DFT results

| crystal | symmetry | system | functional | result |
|---|---|---|---|---|
| vacancy-ordered double perovskite rubidium hexabromoplatinate | - | - | r2SCAN+rVV10 | nearest neighbours (Pt–Br) 2.48 Å; nearest neighbours (Rb–Br) 3.66 Å |
| hafnium tantalum indium carbide Hf2TaInC2 | P63/mmc | - | r2SCAN meta-GGA | states at the Fermi level per eV per atom of its element (Hf 5d) 0.38; states at the Fermi level per eV per atom of its element (Ta 5d) 0.38; states at the Fermi level per eV per atom of its element (In 5s) 0.018; states at the Fermi level per eV per atom of its element (In 5p) 0.11; states at the Fermi level per eV per atom of its element (C 2p) 0.036 |
| K5AuO2 | Cmcm | - | r2SCAN+rVV10 | calculated least direct gap 1.02 eV; calculated band gap with spin-orbit coupling 0.97 eV |
| YSc2Ru intermetallic | P4/mmm | recoil-free γ-ray resonance absorption by ruthenium-99 | r2SCAN meta-GGA | isomer shift against Ru metal (Ru) 0.01 mm/s; quadrupole coupling (Ru) 0.54 mm/s; field gradient Vzz (Ru) 6.99 ×10²¹ V/m²; field gradient's asymmetry (Ru) 0.00 |
| RbFe(HPO3)2 | P63mc | - | r2SCAN+U | calculated band gap 2.59 eV |
| C14H18Cl2N6O6Pd | P-1 | - | r2SCAN+rVV10 | calculated band gap 2.16 eV |
| K5NaI6 | C2/m | - | r2SCAN+rVV10 | mean Bader basin volume (K) 22.6 Å³; mean Bader basin volume (Na) 11.1 Å³; mean Bader basin volume (I) 61.7 Å³ |
| Sc3Hf3FeBi2 intermetallic | P-62m | - | r2SCAN meta-GGA | plasma frequency 1.99 eV; rms Fermi velocity 3.18 ×10⁵ m/s; resistivity times mean free path 41.4 ×10⁻¹⁶ Ω m²; lowest plasma frequency 1.39 eV; highest plasma frequency 2.83 eV; resistivity times mean free path along best axis 20.4 ×10⁻¹⁶ Ω m² |